Calculated properties

compound & space group & case & theory & remark & substitution energy [eV] \\
\hline
LaYPdCu & F-43m & Ag substituting for Cu, 1 in 8 & optPBE-vdW & doubtful: it includes the strain energy of another functional's geometry & -0.14 \\
La$_{3}$PdCu$_{3}$ & C2 & barium substitutional on lanthanum (12-fold site), 1/15 substitution & SOGGA11 & doubtful: it includes the strain energy of another functional's geometry & 0.14 \\
Ag$_{5}$Cu$_{3}$ & Pmm2 & lithium substitutional on copper (site 2 of 2), 1/12 substitution & PET-OMat-S (machine-learned potential) & - & -0.67 \\
NiIn2Te4 & I-4 & I substituting for Te, 1 in 20 & PBEsol & - & -0.33 \\
Mg$_{4}$Pd$_{3}$ & R$\bar{3}$ & copper substitutional on palladium, 1/12 substitution & PET-OMat-S (machine-learned potential) & - & 1.28 \\
SnGe12Si3 & Pm & P substituting for Ge (site 9 of 12), 1 in 24 & LDA & doubtful: it includes the strain energy of another functional's geometry & 0.33 \\
Cs4SSe & R-3m & N substituting for S, 1 in 4 & r²SCAN & doubtful & 5.59 \\
baddeleyite-type TaNO & - & lanthanum substitutional on tantalum, 1/8 substitution & N12 & doubtful: it includes the strain energy of another functional's geometry & 2.13 \\
K$_{2}$TaRuO$_{6}$ & Fm$\bar{3}$m & titanium substitutional on tantalum, 1/4 substitution & LDA & not the ground state; doubtful: it includes the strain energy of another functional's geometry & 0.95 \\
ZrMoSi4C6 & Pmm2 & Sc substituting for Zr, 1 in 4 & OFR2 & doubtful: it includes the strain energy of another functional's geometry & -0.12 \\
TaMo$_{2}$B$_{2}$ & P4/mbm & carbon substitutional on boron, 1/12 substitution & PET-OMat-S (machine-learned potential) & - & 1.82 \\
Ba5Al5P & P-6m2 & Sr substituting for Ba (9-fold site), 1 in 15 & r²SCAN+SOC & - & 0.21 \\
SrPd$_{2}$Ga$_{5}$ & Immm & sodium substitutional on strontium, 1/4 substitution & PBEsol & - & 1.79 \\
Hf$_{4}$SSe$_{6}$Te & P3m1 & oxygen substitutional on selenium (site 6 of 6), 1/24 substitution & r²SCAN+D3(BJ)-ATM & - & -2.46 \\
Ta$_{4}$RhCo & P4/mcc & copper substitutional on cobalt, 1/4 substitution & PBEsol & - & 1.15 \\
TaMo$_{3}$Se$_{7}$Te & P3m1 & phosphorus substitutional on tellurium, 1/4 substitution & MS0 & doubtful: it includes the strain energy of another functional's geometry & 0.77 \\
Ba$_{2}$InSbSe$_{5}$ & P2$_{1}$ & sulfur substitutional on selenium (next to 1 In and 2 Sb), 1/20 substitution & rev-vdW-DF2 & doubtful: it includes the strain energy of another functional's geometry & -0.07 \\
In$_{3}$Se$_{4}$ & R$\bar{3}$m & sodium substitutional on indium (6-fold site), 1/12 substitution & r²SCAN & doubtful: it includes the strain energy of another functional's geometry & -1.43 \\
2H-silver aluminate & - & iron substitutional on silver, 1/8 substitution & HSE06 & doubtful: it includes the strain energy of another functional's geometry & 0.03 \\
C15 NbCr$_{2}$ & Fd$\bar{3}$m & platinum substitutional on niobium, 1/8 substitution & PET-OMAD-S (machine-learned potential) & - & -0.37 \\
Ca$_{2}$NiZn$_{7}$ & C222 & silver substitutional on zinc (site 2 of 5), 1/21 substitution & MS0 & doubtful: it includes the strain energy of another functional's geometry & 0.14 \\
BaYAgTe3 & Cmcm & Sb substituting for Te (3-fold site), 1 in 18 & TM & doubtful: it includes the strain energy of another functional's geometry & 1.84 \\
Sr2CuNi3Sb4 & C222 & Pt substituting for Ni (5-fold site), 1 in 9 & MS1 & doubtful: it includes the strain energy of another functional's geometry & -0.75 \\
α-Ti$_{3}$C$_{2}$Si & - & boron substitutional on carbon, 1/16 substitution & HSE06 & - & 1.21 \\